At the r²SCAN, without spin-orbit coupling, over all directions level, behoite (beryllium hydroxide) shows a mean electron mass of 0.54 electron masses. At the r²SCAN+rVV10, without spin-orbit coupling, over all directions level, double perovskite BiNaCs2Br6 shows a mean electron mass of 0.47 electron masses. At the r²SCAN+rVV10, without spin-orbit coupling, over all directions level, anti-Ruddlesden-Popper Sr<sub>4</sub>P<sub>2</sub>O shows a mean electron mass of 0.33 electron masses. According to HSE06 with spin-orbit coupling where it matters, over all directions, BiAl2S4 (P4/nnc) has a mean electron mass of 2.87 electron masses. According to r²SCAN+rVV10, without spin-orbit coupling, over all directions, SrY<sub>2</sub>Se<sub>4</sub> (Pnma, no. 62) has a mean electron mass of 0.53 electron masses. At the r²SCAN, without spin-orbit coupling, over all directions level, SiPN3 (P21) shows a mean electron mass of 0.66 electron masses. At the HSE06 with spin-orbit coupling where it matters, over all directions level, lithium scandium tungstate (C2/c, no. 15) (carriers: electrons) shows a mean electron mass of 3.22 electron masses. At the r²SCAN, without spin-orbit coupling, over all directions level, CaSnO3 (Pnma) shows a mean electron mass of 0.42 electron masses.